DFT results

- AuMg4 [I4/mmm]: r2SCAN+SOC density of states within about 0.2 eV of the Fermi level 0.326 states/eV per atom
- Ti4P5 [I4/m]: hybrid DFT (HSE06) density of states within about 0.2 eV of the Fermi level 0.254 states/eV per atom
- Cu3Sn4 [C2/m]: DFT (LDA) density of states within about 0.2 eV of the Fermi level 0.389 states/eV per atom
- Fe2Pt3 [I4/mmm], on the lattice of Fe2Ni3: BLYP density of states within about 0.2 eV of the Fermi level 0.947 states/eV per atom, spin polarisation near the Fermi level 16.86 %, largest spin moment on one atom 2.338 μB